DFT results

ZnIn2GeN4 (I-42m) | r2SCAN meta-GGA | electronic contribution to the dielectric constant from r2SCAN: 7.02
PbRhTe (P2₁/c) | r2SCAN meta-GGA | modulus of rigidity (G): 48 GPa | Young's modulus E: 121 GPa
SrNiIn₄ (Cmcm) | Meep, on r2SCAN | wire-grid extinction ratio (ER) at λ = 193 nm: 7.5 dB | wire-grid transmittance T at λ = 193 nm: 25 %
NiPdSi₂ (P2₁/m), (0 1 1) face, NSP calculation | r2SCAN meta-GGA | surface energy per unit area: 1.4 J m⁻²
Y₅In₃ (P6₃/mcm) | r2SCAN, with independent particles | film extinction coefficient at 193 nm: 2.23 | refractive index n of the film at 193 nm: 1.20 | thickness needed to block 193 nm light to OD 3: 50 nm
Sr2Ir (Fm-3m) | r2SCAN meta-GGA | net magnetic moment μ: 0.0 Bohr magnetons per atom
Na₂CuFeO₄ (P2/m), temperature: 300 | Boltzmann equation in PET-OMat, on a structure that the potential relaxed and DFT didn't (remark: without scattering by spins) | mean lattice thermal conductivity κ_L at 300 K (BTE, machine learning potential): 8.41 W m-1 K-1 | lattice thermal conductivity along the most conductive direction at 300 K from the Boltzmann transport equation with a machine-learned potential: 10.64 W m-1 K-1 | Boltzmann-transport lattice thermal conductivity κ_l along the poorest-conducting direction at 300 K from a machine-learned force field: 5.25 W m-1 K-1 | max-to-min anisotropy ratio of the phonon thermal conductivity at 300 K from BTE calculations with a machine-learned force field: 2.03 | directionally averaged lattice thermal conductivity κ_L of the isotopically pure crystal at 300 K from the phonon BTE with an ML potential: 8.45 W m-1 K-1 | lattice thermal conductivity κ_a at 300 K (Boltzmann transport, ML potential): 9.34 W m-1 K-1
ScNbNi₂Ge₂ (R3m) | phonons at Γ and the response to a field (r2SCAN) | static dielectric constant used in AMSET: 24.9 | effective PO phonon energy ħω_PO: 36 meV
CsZn₄P₃ (P4/mmm) | r2SCAN+rVV10 | calculated density: 4.82 g/cm³ | formation energy ΔE_cp relative to the most competing phases: -50 meV atom⁻¹ | cohesive energy: 2.68 eV per atom
MgAl (P4/mmm), (101) surface | r2SCAN+rVV10 | work function Φ: 3.8 eV
Y₂Co₃Ga₉ (Cmcm) | r2SCAN meta-GGA | heat of formation: -0.5 eV per atom
TiVGaC (P6₃mc), spin-orbit: if heavy | r2SCAN meta-GGA | r2SCAN electron-phonon resistivity at 300 K in the lowest-resistivity direction, including any SOC correction: 24.17 μΩ·cm | r2SCAN electrical resistivity anisotropy ratio (max/min, including any SOC correction): 1.05 | electron-phonon resistivity at 77 K in the Ziman approximation: 2.32 μΩ·cm | relative increase in electron-phonon resistivity with temperature at 300 K in r²SCAN (spin-orbit correction included, if any): 0.425 % per K | Drude relaxation time at 300 K (r2SCAN, with any spin-orbit correction): 20.3 fs | bare plasma frequency from the r2SCAN functional, after any correction for spin-orbit effects: 3.10 eV
ScSi₂ (scandium disilicide) (Cmcm) | r2SCAN meta-GGA | net magnetic moment μ: 0.0 Bohr magnetons per atom
defect chalcopyrite HgAl₂Te₄ | HSE06 hybrid DFT | calculated minimum vertical gap between the valence and conduction bands: 1.96 eV | calculated SOC-corrected band gap: 1.67 eV
Hf6C5N (C2/m) | r2SCAN meta-GGA | plasma frequency anisotropy ω_p,mid/ω_p,max along the principal axes: 0.98 | solar absorptance of a flat surface: 56 % | T_vis (daylight, 200 nm thick film): 0.00 % | localised surface plasmon Q factor (−ε_1/ε_2) for 555 nm light: 0.00 | power reflection coefficient at 555 nm: 39 % | reflectance difference between polarizations at 555 nm: 0 points
Ti₅In₂Sb (I4/mmm) | r2SCAN meta-GGA | net magnetic moment μ: 0.0 Bohr magnetons per atom
CuRh2Se4 (Fd-3m) | r2SCAN+rVV10 | calculated density: 7.20 g/cm³ | formation energy ΔE_cp relative to the most competing phases: -27 meV atom⁻¹ | cohesive energy: 4.27 eV per atom | total density of states (TDOS) at E_F: 0.74 per eV per atom
MgCd₂S₃ (Imm2) | derived from AMSET without the carriers' screening of phonons (r2SCAN's bands fitted to HSE06's, with spin-orbit coupling), and from the phonons' Boltzmann equation (r2SCAN+rVV10) | dimensionless figure of merit at 900 K, optimised over electron concentration, with the phonon thermal conductivity scaled from 300 K: 0.152
Sr₃Ga₃SbSi₂O₁₄ (P321) | G0W0 with spin-orbit coupling | calculated E_g: 6.5 eV
HfTiAl (P6₃/mmc), (101̄3) face | r2SCAN meta-GGA | surface energy per unit area: 2.1 J m⁻²
Pt₃GaB (Cmcm), (1 3 0) face | r2SCAN meta-GGA | surface energy per unit area: 1.0 J m⁻²
SrNb2O3(PO4)2 (R-3c) | HSE06 hybrid DFT | calculated E_g: 4.0 eV
rock-salt CaS (Fm-3m) | HSE06+D3 | heat of formation: -2.5 eV per atom; vs experiment: formation enthalpy = -482 kJ/mol, or -2.5 eV/atom (cubic)
Bi2(SO4)3 (R-3) | r2SCAN with independent particles and HSE06's gap, where absorption reaches 1 per μm (remark: by direct transitions alone, 0.07 eV above the indirect gap) | photon energy at α = 1 × 10⁴ cm⁻¹: 6.05 eV
Mn8Ir (I4/mmm), (110) surface | r2SCAN meta-GGA | surface energy per unit area: 1.9 J m⁻²
Mg3NiO4 (Pm-3m) | r2SCAN+U (remark: without scattering by spins) | lattice thermal conductivity along the a axis at 300 K from the Boltzmann transport equation with r2SCAN+U: 38.11 W m-1 K-1 | lattice thermal conductivity along the b axis at 300 K (BTE, r2SCAN+U): 38.11 W m-1 K-1 | κ_L along c at 300 K (r2SCAN+U, phonon BTE): 38.11 W m-1 K-1 | lattice thermal conductivity along the most conductive direction at 300 K (BTE, r2SCAN+U): 38.11 W m-1 K-1 | κ_l,avg (300 K, isotopically pure, BTE, r²SCAN+U): 40.18 W m-1 K-1
InGa₂AlO₆ (C2/c) | Boltzmann equation in r2SCAN | ratio of coherence conductivity κ_c to total lattice thermal conductivity κ_L at 300 K (BTE with the r2SCAN functional): 2.68 % | ratio of largest to smallest principal lattice thermal conductivity at 300 K from the phonon Boltzmann equation at the r²SCAN level: 1.61 | r2SCAN BTE phonon thermal conductivity κ_ph in the direction of poorest heat conduction at 300 K: 10.38 W m-1 K-1 | r2SCAN Boltzmann-equation mean phonon linewidth relative to frequency at 300 K: 1.17 % | average lattice thermal conductivity at 300 K (r2SCAN): 13.2 W m-1 K-1
Sr₃V₂O₈ (strontium orthovanadate) (R3̄m) | PBE0 | net magnetic moment μ: 0.0 Bohr magnetons per atom
LuGaO₃ (P6₃cm) | HSE06 hybrid DFT | static dielectric constant: 12
In2GeTe (I-42d) | HSE06 hybrid DFT | calculated minimum vertical gap between the valence and conduction bands: 0.39 eV | calculated density: 5.45 g/cm³ | formation energy ΔE_cp relative to the most competing phases: 10 meV atom⁻¹
ZnBeSe₂ (I4̄2d) | r2SCAN meta-GGA | lattice thermal conductivity along the a axis at 300 K from the Boltzmann transport equation with r2SCAN: 17.70 W m-1 K-1 | κ_L along b at 300 K (r2SCAN, phonon BTE): 17.70 W m-1 K-1 | c-axis κ_lat at 300 K from first-principles Boltzmann transport (r²SCAN): 18.07 W m-1 K-1 | phonon mean free path at which the normalized cumulative κ_L reaches 0.5 (BTE with r2SCAN, T = 300 K): 167.8 nm | average LTC at 300 K excluding isotope scattering, from r2SCAN Boltzmann transport calculations: 19.09 W m-1 K-1 | Γ_4ph/Γ_total of heat-carrying phonons at 300 K (r2SCAN, BTE): 7.9 %
B1 calcium oxide | r2SCAN meta-GGA | electronic contribution to the dielectric constant: 3.52 | frequency of the lowest Γ-point optical mode: 284 cm^-1 | highest Γ-point phonon frequency including LO–TO splitting: 566 cm^-1; vs experiment: electronic permittivity = 3.28 (NaCl type)